| Crystal | Symmetry | Theory | Theoretical density [g/cc] | Energy above the lowest-energy combination of other phases [meV per atom] |
|---|---|---|---|---|
| LiNdGeO4 | Pbcn | HSE06 hybrid DFT | 5.82 | -5 |